Calculated properties

GGA-PBEsol gives cubic MgAu2Ga in Fm-3m, no. 225 a density of states within about 0.2 eV of the Fermi level of 0.282 states/eV per atom and a mean Fermi velocity of 11.20 10⁵ m/s.